Simulation summary

| crystal | space group | functional | remark | mean density of states in a window of roughly ±0.4 eV centred on EF [states/eV per atom] |
|---|---|---|---|---|
| tetragonal Sn₃Sc₄Y₂O₂ | I4/mmm | DFT-PBEsol | doubtful: it relaxed to a cell whose proportions differ from the given one's by over 8% | 0.519 |